Computed values

With r2SCAN+rVV10, we obtain for trigonal Mo3Bi (space group P-3m1, No. 164) an average volume per atom of 20.2 Å3/atom.
Calculations on BiOF (space group P42/m) with r²SCAN yield a volumetric mass density of 7.36 g/cm³, an E_compound − E_competing phases of 80 meV per atom and a cohesion energy of 3.87 eV/atom. In the lab, BiOF (zavaritskite, P4/nmm) shows a density of 9 g/cm³ (measured specific gravity).
With r2SCAN+U, we obtain for monoclinic Ni2SiO5 (space group C2/m, No. 12) a formation enthalpy of -1.73 eV/atom.
With HSE, we obtain for KScIn2F6 (space group Fm-3m) a calculated bandgap energy of 4.77 eV.
With r2SCAN+rVV10, we obtain for monoclinic GeSi2Te5 (space group C2/m, No. 12) a formation enthalpy of 0.06 eV/atom.
With r2SCAN+U+rVV10, we obtain for Fe2OCl4 (space group C2/m) a calculated smallest direct band-gap energy E_g,dir of 1.96 eV.
Calculations on tetragonal MnIrGa (space group I-4m2, No. 119) with r²SCAN yield a modulus of rigidity of 39 GPa and a modulus of elasticity in tension of 106 GPa.
With r²SCAN, we obtain for the (010) orthorhombic ScNiAl2 surface (space group Cmcm, No. 63) (spin polarization neglected) a vacuum work function of 3.20 eV.
With r2SCAN+rVV10, we obtain for NiAs-type NiTe (space group P63/mmc) a formation enthalpy of -0.16 eV/atom. When NiTe (P63/mmc) is measured, the formation enthalpy is -37.6 kJ/mol (NiAs type, 298 K).
With r2SCAN+rVV10, we obtain for monoclinic Mg3VN2Se2 (space group P21/c, No. 14) an average volume per atom of 16.0 Å3/atom.
With r2SCANh, we obtain for tetragonal BaMn2O4 (space group I41/a, No. 88) a calculated smallest direct band-gap energy E_g,dir of 3.30 eV, a volumetric mass density of 5.38 g/cm³ and an E_compound − E_competing phases of 57 meV per atom.
With r2SCAN+U, we obtain for monoclinic Cu2PdO3 (space group C2/c, No. 15) a B_0 of 170 GPa.
With r²SCAN, we obtain for Sm5Fe2Ga (space group I4/mcm) a volumetric mass density of 7.54 g/cm³ and an electronic DOS g(E_F) of 0.74 per eV per atom.
With r2SCAN+U, we obtain for tetragonal Ti2GeTc3O12 (space group I41md, No. 109) a formation enthalpy of -2.29 eV/atom.
With r²SCAN, we obtain for triclinic TmPtScO5 (space group P-1, No. 2) (remark: 4f moments left out) a magnetic moment per atom of 0.00 μ_B/atom.
With r²SCAN, we obtain for triclinic BaMo2Te4 (space group P-1, No. 2) an average volume per atom of 29.4 Å3/atom.